DFT results

When FeScInS4 (Imma, no. 74) is calculated with PBEsol (remark: doubtful: it includes the strain energy of another functional's geometry), the ΔH_f is -0.92 eV/atom.